c-In2O3, (V_In + N_O) complex, charge +1, spin 1/2, on the In site with 6 O at a mean 2.19 Å, about C1 symmetry, nucleus: In with 6 O at 2.11 to 2.39 Å, 3.55 Å from the atom with the most spin / DD-PBE0 on HSE06 geometries (remark: this charge is never the stable one) / quadrupole coupling eQVzz/h of ¹¹⁵In: 268 MHz / net spin on the atom (in its Voronoi cell): 0.002 electrons